Computed values

GGA-PBEsol gives the band of the bend of NH bonded to two Si (mixed with the antisymmetric Si-N stretch of NH bonded to two Si; 9 modes per cell) on β-Si3N4(0001) with 6.0 F and 6.0 NH per nm² (in-plane cell area of 1.5 nm²) (remark: such values missed their lab check in r2SCAN+rVV10) an intensity-weighted mean harmonic frequency of 1137 cm⁻¹.
GGA-PBEsol gives the band of the bend of SiH bonded to two Cl and Si (the lower in wavenumber of 2 such; one mode per cell) at the reacting site after the step SiH2Cl2(g) → SiHCl2* + H* (at two bonded surface atoms (bare Si and bare Si)) on Si(110) with adsorbed H covering the rest of the surface (in-plane cell area of 1.3 nm²) (remark: the product may have lower forms) a harmonic vibrational wavenumber ν̃ of 706 cm⁻¹.
GGA-PBEsol predicts that the band of the torsion of OH bonded to Hf (one mode per cell) at the reacting site before the step (O)2HfCl2* + H2O → (O)2HfCl(OH)* + HCl (earlier: HfCl4 binds at O-H and loses Cl as HCl, then the grafted group loses Cl as HCl to another O-H) on hydroxylated monoclinic HfO2(-111) with terminal and bridging OH densities of 2.3 and 2.3 nm⁻² respectively (in-plane cell area of 1.3 nm²) (remark: such values missed their lab check in r2SCAN+rVV10) has a harmonic vibrational wavenumber ν̃ of 541 cm⁻¹.
r2SCAN meta-GGA predicts that interstitial hydrogen adjacent to a silicon vacancy in 4H-silicon carbide (4H polytype, charge -1, C3v symmetry, local vibrational mode: the 3rd highest of 3, mostly of atoms other than the defect's H, in a phonon gap) (remark: its lab check passed, but had no case like this; the ground state's spin is unsure) has an ω_harm of 658 cm⁻¹, an ω_harm (defect H → D) of 651 cm⁻¹ and an ω_harm (one ¹²C → ¹³C, 1.10 Å from defect H) of 650 cm⁻¹.
RPBE predicts that interstitial carbon in diamond-cubic germanium in Fd-3m, #227 (at the measured lattice, charge 0, Cs symmetry, local vibrational mode: the highest of 3, mainly a stretch of Ge-C) (remark: the ground state's spin is unsure) has a harmonic vibrational frequency (64-site supercell, single k-point) of 714 cm⁻¹.
rev-vdW-DF2 gives the band of the Hf-Cl stretch of Cl bonded to Hf (one mode per cell) at the reacting site after the step O-HfCl3* + NH3 → O-HfCl2(NH2)* + HCl (earlier: HfCl4 binds at O-H and loses Cl as HCl) on Q³ α-cristobalite SiO2(101) surface (4.9 SiOH nm⁻²) (in-plane cell area of 1.6 nm²) (remark: such values missed their lab check in r2SCAN+rVV10; the product may have lower forms; less sure, as it couples to atoms that were held) a harmonic vibrational wavenumber ν̃ of 361 cm⁻¹.
GGA-PBEsol gives the band of the O-H stretch of OH bonded to three Zn (one mode per cell) at the reacting site after the step O-H* + SiMe3(NMe2) → O-SiMe3* + HNMe2 on hydroxylated (0001)-oriented wurtzite ZnO surface with 5.6 × 10¹⁴ bridging OH/cm² (in-plane cell area of 1.1 nm²) (remark: such values missed their lab check in r2SCAN+rVV10; the slab has an unscreened polarization field; the product may have lower forms) a harmonic vibrational wavenumber ν̃ of 3676 cm⁻¹.
RPBE gives interstitial hydrogen adjacent to fluorine at the sulfur position in 2H-molybdenum disulphide in P63/mmc, #194 (2H polytype, at the measured lattice, charge 0, Cs symmetry, local vibrational mode: the highest of 3, mainly a stretch of Mo-H) an ω_harm of 2029 cm⁻¹.